| Compound | Space group | Case | Theory | Remark | Result |
|---|---|---|---|---|---|
| KNaLi2Be4P4 | No. 12 | - | vdW-DF2 | - | me* 0.46 m_0 |
| VSi2C3 | No. 156 | - | PET-OMat-S (machine-learned potential) | - | ΔEf 0.0 eV per atom |
| SrH4O2BrCl | No. 8 | - | HSEsol | - | calculated bandgap 6.2 eV |
| KCdIrH6 | No. 216 | - | BLYP+D3(BJ)+SOC | - | volume 10 Å³/atom |
| InSeF | P63mc | - | r2SCAN meta-GGA | - | hole effective mass mh* harmonically averaged over directions 0.178 m_0 |
| Ga2PSb | No. 160 | -1.2% biaxial strain in the (0001) plane | DFT (PBEsol) | - | lowest Γ-point phonon frequency excluding acoustic modes (imaginary reported as negative) 37.01 cm⁻¹ |
| LiYS2 | No. 141 | - | SCAN | - | volume 20 Å³/atom |
| TiNb2Si2C5 | No. 160 | - | DFT-LDA | - | electronic DOS in a window of about ±0.2 eV centered on the Fermi energy 0.414 states/eV per atom |
| Hg2WMoN4 | No. 187 | - | SCAN | - | electronic DOS in a window of about ±0.2 eV centered on the Fermi energy 0.406 states/eV per atom |
| KCd2InSe4 | No. 121 | +1% biaxial strain in the (001) plane | r2SCAN meta-GGA | - | lowest Γ-point phonon frequency excluding acoustic modes (imaginary reported as negative) 42.12 cm⁻¹ |
| BaSrS2O8 | P-3m1 | - | DFT (PBEsol) | doubtful | hole effective mass mh* harmonically averaged over directions 2.706 m_0 |
| LuRu2GeSi | No. 42 | - | DFT (PBEsol) | - | volume 16 Å³/atom |